Simulation summary

[DFT-r2SCAN] LiInPCl (R3m, no. 160) (remark: doubtful): orientationally averaged effective hole mass (harmonic average) = 0.335 m₀
[DFT-PBEsol] tetrataenite (FeNi): lowest optical-branch frequency at the BZ center (negative for an imaginary mode) = 212.0 cm⁻¹
[DFT-PBE] L21 TmCu2In: average DOS within approximately ±0.2 eV of the Fermi level = 3.345 states/eV per atom, mean Fermi velocity ⟨vF⟩ = 0.941 10⁵ m/s, spin polarization ratio near the Fermi energy = -85.44 %, largest single-site spin moment (m_max) = 1.409 Bohr magnetons
[DFT-r2SCAN] PdCd3 (Pm-3m, no. 221): atomic volume = 19 Å³ per atom